* 2H-WS2 (space group P63/mmc) with N replacing 1% of the S atoms (3.7×10²⁰ cm⁻³), bulk layered structure, periodically repeated neutral impurities, r2SCAN+rVV10 lattice of the pure host, spin-orbit coupling not included: LAK on r2SCAN+rVV10 geometries (remark: not checked against measurements; the mass is rough, as the band is strongly mixed) ratio of doped to pristine band group velocity at the Fermi level, with supercell folding corrected for 0.84
* GaAlAs2 (P-4m2) with Si on 6.25% of the As sites (1.4×10²¹ cm⁻³), ordered alloy, periodic array of neutral dopants, at the undoped r2SCAN lattice, no spin-orbit coupling: r²SCAN (remark: not checked against measurements) ratio of doped to pristine band group velocity at the Fermi level, with supercell folding corrected for 1.02, band-unfolding weight on the Fermi surface 72 %, fraction of the band's weight on silicon at the Fermi surface 12 %, fraction of the band on the replaced host atom prior to doping, at the Fermi surface 4.8 %